Computed values

compound; space group; system; theory; result
ordered Mg0.75Cd0.25F2; Cmmm, #65; +3% uniaxial strain parallel to [100]; PBEsol; "energy relative to the unstrained cell 4.817 meV/atom; uniaxial stress, positive in tension 4.281 GPa"
thortveitite-type magnesium pyroarsenate; C2/m, #12; -2% biaxial strain parallel to (001); PBEsol; "energy relative to the unstrained cell 4.086 meV/atom; mean in-plane stress, positive in tension -2.770 GPa"
ordered Sn0.125Si0.875; P-43m, #215; uniaxial strain ∥ [110]: +1.5%, transverse dimensions constant; PET-OMat-S (machine-learned potential); "energy relative to the unstrained cell 2.177 meV/atom; uniaxial stress, positive in tension 2.147 GPa"
ZnSiN2; P3m1; +1.5% biaxial strain in the (0001) plane; PBEsol; "energy relative to the unstrained cell 5.660 meV/atom; mean in-plane stress, positive in tension 5.538 GPa"
delta-titanium nitride; -; +1.5% uniaxial strain parallel to [110]; GFN1-xTB (tight binding); "energy relative to the unstrained cell 1.782 meV/atom; uniaxial stress, positive in tension 3.821 GPa"
MoSe3TeW; P3m1, #156; -0.75% uniaxial strain parallel to [1-100]; LDA; "energy relative to the unstrained cell 0.736 meV/atom; uniaxial stress, positive in tension -1.383 GPa"
soda niter (sodium nitrate); -; uniaxial strain ∥ [11-20]: +1%, transverse dimensions constant; PBE; "energy relative to the unstrained cell 0.250 meV/atom; uniaxial stress, positive in tension 0.589 GPa"
BiKLa; I4/mmm, #139; shear strain of +2.25% between the [001] and [100] directions; PET-OMAD-S (machine-learned potential); "energy relative to the unstrained cell 0.484 meV/atom; shear stress 0.176 GPa"